According to PET-OMat-S (machine-learned potential), IrZr₂Si₂ (No. 71) has a ΔE_f of -1.0 eV/atom. At the LDA level, NbTiHf₄N₆ (No. 156) (remark: doubtful: it includes the strain energy of another functional's geometry) shows a ΔE_f of -2.0 eV/atom. According to r2SCAN, V₂Mg₃O₈ (No. 64) has a ΔE_f of -2.9 eV/atom. At the PBEsol level, HgBa₂Se₂F₂ (No. 115) shows a ΔE_f of -2.4 eV/atom. According to SCAN, ordered Hf₀.₂₅Ti₀.₇₅S₂ (No. 12) (remark: doubtful: it includes the strain energy of another functional's geometry) has a ΔE_f of -1.5 eV/atom. According to PBEsol, ZrRuCoGe (P-43m) has a ΔE_f of -0.5 eV/atom. At the PET-OMAD-S (machine-learned potential) level, Na₂BaGeSSe₃ (No. 35) shows a ΔE_f of -1.1 eV/atom. At the rev-vdW-DF2 level, ZrHf₃S₃Se₅ (No. 8) shows a ΔE_f of -1.5 eV/atom.